Simulation summary

Task: estimate the WC result for Nb$_3$Al$_2$ (P4/mbm).
Answer: density of states N(E) averaged over approximately E$_F$ ± 0.2 eV 0.410 states/eV per atom